Fe3Co4 in I4/mmm, neutral Co vacancy (14-fold site), 35-atom cell
functional: PBEsol
electronic density of states near the Fermi level (within about 0.4 eV): 0.787 states/eV per atom
near-EF spin polarization: -55.38 %
total spin moment per cell: 72.45 Bohr magnetons
maximum local spin moment: 2.756 Bohr magnetons

RhPt₂B in Pmmn, orthorhombic, neutral Pt-on-Rh antisite, calculated in a cell of 32 atoms
functional: HSE06
electronic density of states near the Fermi level (within about 0.4 eV): 0.461 states/eV per atom

Sc₂Fe₃Ir in P6₃/mmc, hexagonal
functional: HSE06
remark: doubtful: the run may have ended in a false, metastable or unconverged electronic or spin state
electronic density of states near the Fermi level (within about 0.4 eV): 0.409 states/eV per atom
maximum local spin moment: 3.184 Bohr magnetons

Ba₂GaAl₄Si₃ in P4̄m2, tetragonal, neutral Ba-on-Ga antisite, calculated in a cell of 40 atoms
functional: AM05
electronic density of states near the Fermi level (within about 0.4 eV): 0.452 states/eV per atom

Ti₅Co₆Ni in C2/m, monoclinic, neutral Co vacancy defect (next to 5 Co, 2 Ni and 6 Ti), calculated in a cell of 24 atoms
functional: r2SCAN+rVV10
electronic density of states near the Fermi level (within about 0.4 eV): 0.729 states/eV per atom

ZrTi2Ni9 in C2/m, Mo substituting for Ti, 1 in 6
functional: PBEsol
electronic density of states near the Fermi level (within about 0.4 eV): 0.459 states/eV per atom

Hf₂Ti₃Nb₃C₄ in P3m1, trigonal
functional: r2SCAN+rVV10+SOC
electronic density of states near the Fermi level (within about 0.4 eV): 0.630 states/eV per atom

Y₈CP₃Se₃ in R3̄m, rhombohedral, neutral He interstitial, calculated in a cell of 30 atoms
functional: SCAN+rVV10
electronic density of states near the Fermi level (within about 0.4 eV): 0.431 states/eV per atom

Ba₃Sr₃La₂In₈ in I4/mmm, tetragonal
functional: MS1
electronic density of states near the Fermi level (within about 0.4 eV): 0.637 states/eV per atom

Yb₂MnS₄ thiospinel
functional: r2SCAN
remark: 4f moments left out
electronic density of states near the Fermi level (within about 0.4 eV): 0.003 states/eV per atom
maximum local spin moment: 4.271 Bohr magnetons

HfZrMoN₃ in P6₃mc, hexagonal, O substitutional on N (next to 3 Hf and 3 Mo), 1 of 24 replaced
functional: SOGGA
electronic density of states near the Fermi level (within about 0.4 eV): 0.424 states/eV per atom

NbV₂Sn₂S₁₀ in P3̄m1, trigonal, Hf substitutional on Sn, 1 of 6 replaced
functional: rVV10
electronic density of states near the Fermi level (within about 0.4 eV): 0.473 states/eV per atom
near-EF spin polarization: 60.08 %
total spin moment per cell: 6.564 Bohr magnetons
maximum local spin moment: 1.135 Bohr magnetons

Ag₃GaAl₂ in Pmmn, orthorhombic, neutral Ag vacancy defect (site 1 of 2), calculated in a cell of 24 atoms
functional: r2SCAN
remark: doubtful
electronic density of states near the Fermi level (within about 0.4 eV): 0.240 states/eV per atom

La₂Rh₄InSn₃ in P4̄m2, tetragonal
functional: r2SCAN
electronic density of states near the Fermi level (within about 0.4 eV): 0.678 states/eV per atom

Ca₈PN₄ in F4̄3m, cubic, C substitutional on N, with 25% carbon
functional: LDA
remark: doubtful: the average over energy may be far from the value at the Fermi level itself, and can even change the other way
electronic density of states near the Fermi level (within about 0.4 eV): 0.566 states/eV per atom

Ag₇Al in Fm3̄m, cubic
functional: HISS
remark: doubtful
electronic density of states near the Fermi level (within about 0.4 eV): 0.190 states/eV per atom

Sc₆IrAg₅ in Immm, orthorhombic
functional: vdW-DF-C09
electronic density of states near the Fermi level (within about 0.4 eV): 0.835 states/eV per atom

Co₄ZnSi₃ in R3, rhombohedral
functional: LDA
electronic density of states near the Fermi level (within about 0.4 eV): 0.817 states/eV per atom
near-EF spin polarization: -1.15 %
maximum local spin moment: 0.024 Bohr magnetons

Ca₃TaNb₃N₈ in R3̄m, rhombohedral, neutral Ca vacancy defect, calculated in a cell of 30 atoms
functional: r2SCAN
electronic density of states near the Fermi level (within about 0.4 eV): 0.224 states/eV per atom

Pt₁₂PdIn₃ in P4/mmm, tetragonal, neutral In vacancy defect (site 2 of 2), calculated in a cell of 32 atoms
functional: r2SCAN+SOC
electronic density of states near the Fermi level (within about 0.4 eV): 0.840 states/eV per atom

Cu₄Sn₃Bi in Pmm2, orthorhombic
functional: SG4
electronic density of states near the Fermi level (within about 0.4 eV): 0.367 states/eV per atom

Mg₈ScPt₆ in R3̄, rhombohedral, neutral C interstitial, calculated in a cell of 30 atoms
functional: r2SCAN
electronic density of states near the Fermi level (within about 0.4 eV): 0.367 states/eV per atom

V6Cr2Mo3In in Immm
functional: LDA
electronic density of states near the Fermi level (within about 0.4 eV): 0.844 states/eV per atom

SnPtGe in F-43m, neutral Ge vacancy, 24-atom cell
functional: rSCAN
electronic density of states near the Fermi level (within about 0.4 eV): 0.332 states/eV per atom